First-principles data

crystal	symmetry	case	theory	remark	result	measured
Lu4Te3S2O2	C2	-	r2SCAN meta-GGA	-	index of refraction at 193 nm 2.129; absorption index k at 193 nm 1.886	-
(11-20)-oriented RbSmSe2 surface	R-3m	4.3 Å film	r²SCAN+SOC	doubtful: it includes the strain energy of another functional's geometry	surface energy γ 0.42 J/m²	-
Cd2HgZnTe4	Amm2	B at the Zn position, 1 in 4	r²SCAN+D3(BJ)-ATM	doubtful	substitution energy 3.50 eV	-
TaW2Mo3	P4/mmm	neutral W vacancy, 24-atom cell, from the pure elements	SG4	doubtful: it includes the strain energy of another functional's geometry	energy of formation 4.32 eV	-
Ga4Al4NP7	Cm	neutral P vacancy (site 3 of 7), 32-atom cell	HSE06 hybrid DFT	doubtful	calculated largest energy gap near the Fermi level 0.793 eV; net spin magnetic moment per cell 0.000 Bohr magnetons; largest local magnetic moment (spin contribution) 0.000 Bohr magnetons	-
(11-20)-oriented Mg2Pb2SnS5 surface	R-3m	5.9 Å film	DFT (PBEsol)	-	⟨d_NN⟩ 2.558 Å; separation of the film's two opposite outermost atomic planes 4.644 Å; shortest nearest-neighbor distance 2.402 Å	-
Mg2BiN	R-3m	(11-20) surface, 4.9 Å film	r2SCAN meta-GGA	-	surface energy γ 1.15 J/m²	-
(010)-oriented YWN3 surface	Pmc2_1	11.8 Å film	DFT-LDA	-	E_vac − E_VBM 5.35 eV	-
Mg3ZnAl3Ge2	P-62m	(10-10) surface, 11.7 Å film	r²SCAN+rVV10	doubtful	density of states within about 0.2 eV of the Fermi energy 0.253 states/eV per atom	-
BaNiO2	-	(100) film, about 14 Å thick, with Se for the outermost O	HSE06 hybrid DFT	doubtful	E_vac − E_VBM 4.58 eV	-
(100)-oriented PtPdZn4 surface	C2/m	16.2 Å film	HSE06 hybrid DFT	doubtful: it includes the strain energy of another functional's geometry	surface energy γ 0.91 J/m²	-
molybdenum(IV) telluride	P-6m2	two-dimensional (2D) nanosheet, 2 layers	rVV10	-	E_vac − E_VBM 4.94 eV	MoTe2 (P63/mmc): ionisation energy = 4.9 eV ((0001) face, photoemission)
Hf5Zr3N2	C2/c	neutral O in an interstitial position, 40-atom cell	DFT (PBEsol)	-	density of states within about 0.4 eV of the Fermi energy 0.830 states/eV per atom	-
CdInPS	R3m	-	HSE06 hybrid DFT	-	calculated largest energy gap near the Fermi level 1.555 eV; calculated HOMO-LUMO gap 1.555 eV	-
CoNiSi	Pnma	Mg at the Si position, 1 in 8	HSE12	doubtful	net spin magnetic moment per cell 12.09 Bohr magnetons; largest local magnetic moment (spin contribution) 1.721 Bohr magnetons	-
CaAlAsO	P63mc	(11-20) surface, 3.9 Å film	sX-LDA	-	conduction band minimum below the vacuum level 2.70 eV	-
La5Ga2	C2/c	Si at the Ga position, 1 in 8	HSE06 hybrid DFT	-	substitution energy -0.24 eV	-
CaScSb	I4/mmm	-	vdW-DF-cx	doubtful: it includes the strain energy of another functional's geometry	enthalpy of formation -0.90 eV per atom	-
(010)-oriented Sc2RuGeSi surface	C2/m	4.0 Å film	HSE06 hybrid DFT	-	calculated E_g 0.00 eV	-
Ru2RhCo5	P3m1	Fe at the Ru position (site 1 of 2), 12.5% Fe	r2SCAN meta-GGA	-	density of states within about 0.4 eV of the Fermi energy 0.993 states/eV per atom; spin polarization near E_F -29.08 %; net spin magnetic moment per cell 41.54 Bohr magnetons; largest local magnetic moment (spin contribution) 2.931 Bohr magnetons	-
Bi3SbTe6	P2_1/m	-	MACE-MPA-0 (machine-learned potential)	-	min. optical phonon freq. at Γ (imag. as negative) 17.77 cm^-1	-
(10-10)-oriented BaIrRh2In4 surface	R-3m	6.5 Å film	DFT (PBEsol)	-	surface energy γ 1.28 J/m²	-
Ti2Sn	Cmcm	Sb at the Sn position, 1 in 12	HSE06 hybrid DFT	-	density of states within about 0.4 eV of the Fermi energy 0.753 states/eV per atom	-
YScIn2N4	I4/mmm	neutral F interstitial, 32-atom cell, from the pure elements	r²SCAN+D3(BJ)-ATM	-	energy of formation -0.29 eV	-
Ge2TeSe	P2/m	-	r²SCAN+rVV10	doubtful: it includes the strain energy of another functional's geometry	enthalpy of mixing ΔH_mix from the R-3m end members GeTe and GeSe 7.470 meV/atom	-
BaIr	P6_3/mmc	neutral Ir vacancy (site 2 of 2), 32-atom cell, Ir-rich	BLYP	doubtful: it includes the strain energy of another functional's geometry	energy of formation 1.83 eV	-
(110)-oriented Y3Au4Ga2 surface	C2/m	8.2 Å film	r2SCAN meta-GGA	-	⟨d_NN⟩ 2.699 Å; separation of the film's two opposite outermost atomic planes 6.878 Å; shortest nearest-neighbor distance 2.546 Å	-
BaIrPtGa2	P4/nmm	-	HSE06 hybrid DFT	-	density of states within about 0.4 eV of the Fermi energy 0.370 states/eV per atom	-
IrNi3	P4/mmm	-	PBEsol+DMFT	-	largest paramagnetic-state d-shell local moment at long times 0.349 Bohr magnetons; maximum instantaneous local moment of a d shell 1.056 Bohr magnetons	-
LiVN2	I-42d	Hg at the Li position, 1 in 8	DFT (PBEsol)	-	calculated largest energy gap near the Fermi level 1.131 eV; calculated HOMO-LUMO gap 0.000 eV	-
ZrV3C4	R-3m	(11-20) surface, 4.5 Å film	DFT (PBEsol)	-	surface energy γ 3.29 J/m²	-
Tl4ZrTe4	C2/m	(110) surface, 8.1 Å film	HISS+SOC	-	conduction band minimum below the vacuum level 3.43 eV	-